DFT results

Q: What does DFT (r2SCAN) give for cubic Nb6MnSn in Pm-3?
A: The states at the Fermi level per eV per atom of its element (Nb 4d) is 0.99, the states at the Fermi level per eV per atom of its element (Mn 3d) is 0.50, the states at the Fermi level per eV per atom of its element (Sn 5s) is 0.023 and the states at the Fermi level per eV per atom of its element (Sn 5p) is 0.14.